DFT results

PtNi3Si4 (Pm) | GGA-PBE | lattice constant a: 5.276 Å | b: 3.438 Å | cell length c: 5.750 Å